Li2VPO4F2 [C2, No. 5] by r2SCAN meta-GGA -> ρ 3.35 g/cm^3, decomposition energy ΔE_d (compound minus competing phases) 11 meV per atom, atomisation energy per atom 5.23 eV atom⁻¹
KGdZnS3 [Cmcm] by GGA-PBE -> calculated band gap 1.96 eV